C₂H₆Zn [P2₁/c, #14] (2 GPa) was studied in HSE06+D3, where its volume per atom equals 8.5 Å³ per atom.